First-principles data

When Si at the O position in α-aluminum(III) oxide [No. 167] is calculated with r2SCAN with HSE06 band edges (remark: an unsure finite-size correction), the relaxation energy (hole capture at charge +3) is 1.75 eV, the mean phonon energy (hole capture at charge +3) is 70 meV, the lower bound on the Huang Rhys factor (hole capture at charge +3) is 24.8 and the classical barrier to nonradiative capture (hole capture at charge +3) is 0.91 eV.
We ran HSE06 on a complex of a substitutional Au dopant and a substitutional B dopant in diamond cubic elemental silicon [No. 227] (μ$_{tot}$(q = 0) = 2 μB, μ$_{tot}$(q = -1) = 3 μB) (remark: the spin is unsure; the pair isn't bound at some charges; such values missed their lab check) and found that its relaxation energy (charge 0, from the geometry of charge -1) is 0.09 eV, its Huang Rhys factor (charge 0, from the geometry of charge -1) is 4.6, its effective phonon energy (charge 0, along the 0/-1 configuration coordinate) is 20 meV, its relaxation energy (charge -1, from the geometry of charge 0) is 0.10 eV, its Huang Rhys factor (charge -1, from the geometry of charge 0) is 4.6 and its effective phonon energy (charge -1, along the 0/-1 configuration coordinate) is 21 meV.
When a complex of O at the N position and a Ga vacancy in alpha-gallium mononitride (μ$_{tot}$(q = -1) = 1 μB, μ$_{tot}$(q = -2) = 0 μB) is calculated with HISS (remark: such values missed their lab check), the relaxation energy (charge -1, from the geometry of charge -2) is 0.71 eV, the Huang Rhys factor (charge -1, from the geometry of charge -2) is 16, the effective phonon energy (charge -1, along the -1/-2 configuration coordinate) is 39 meV, the relaxation energy (charge -2, from the geometry of charge -1) is 0.75 eV, the Huang Rhys factor (charge -2, from the geometry of charge -1) is 16 and the effective phonon energy (charge -2, along the -1/-2 configuration coordinate) is 42 meV.
When a complex of La at the Hf position and Zr at the Hf position in monoclinic hafnium(IV) oxide [No. 14] (μ$_{tot}$(q = +1) = 2 μB, μ$_{tot}$(q = 0) = 1 μB) is calculated with HISS (remark: from an extrapolated curve; such values missed their lab check), the relaxation energy (charge +1, from the geometry of charge 0) is 1.28 eV and the Huang Rhys factor (charge +1, from the geometry of charge 0) is 31.